r2SCAN+D3(BJ)-ATM gives an As_C center (site 2 of 3) in GeSi5C5Sn (P3, No. 143) (1 in 30) (remark: doubtful: it includes the strain energy of another functional's geometry) a substitutional energy of 2.76 eV.
PBEsol gives a (100) film of Mn4GaAl (about 8 Å thick ({110} on the underlying tetragonal axes), with In for the outermost Al) (remark: doubtful) an electronic DOS in a window of about ±0.2 eV centered on the Fermi energy of 0.693 states/eV per atom, a spin polarization near EF of 14.33 % and a maximum site-projected spin moment of 1.511 μ_B.
HSE06 predicts that S substituting for O (5-fold site) in LaFeO3 (Pnma) (1 in 24) (remark: doubtful) has a total spin moment per cell of 32 μ_B.
vdW-DF3-opt2 predicts that Hf2ZrTiO2 (C2/m) has an electronic DOS in a window of about ±0.4 eV centered on the Fermi energy of 0.342 states/eV per atom.
r2SCAN gives TiAl6 (C2/m, No. 12) a minimum nearest-neighbour distance of 2.742 Å.
LDA gives a neutral H interstitial in CsCuF3 (I4/mcm) (30-atom cell, from the pure elements) (remark: doubtful: it includes the strain energy of another functional's geometry) a formation energy of -0.75 eV.
HSE06 gives the (110) facet of Ag4Cu (Pmmm, No. 47) (4.5 Å film) (remark: doubtful) an electronic DOS in a window of about ±0.2 eV centered on the Fermi energy of 0.312 states/eV per atom.
PBEsol predicts that a Si_i^0 center in Si3As4 (P-43m, No. 215) (56-atom cell) has a computed highest occupied to lowest unoccupied eigenvalue gap of 0.000 eV.
r2SCAN predicts that NaLi2Sb (Fm-3m) has a formation enthalpy of -0.70 eV/atom.
r2SCAN gives TiPdAu6 (C2/m, No. 12) an a-axis lattice constant of 8.982 Å, a cell parameter along the b axis of 4.088 Å and a unit-cell parameter c of 8.304 Å.
vdW-DF2 gives the (110) surface of rutile VO2 (P42/mnm) (6.4 Å film) an E_vac − EF of 5.53 eV. When VO2 (P21/c) is measured, the work function is 4.81 eV.
LDA predicts that the (100) surface of MnZrS3 (P21/m) (13.9 Å film) has a magnetic moment per atom of 0.89 Bohr magnetons per atom.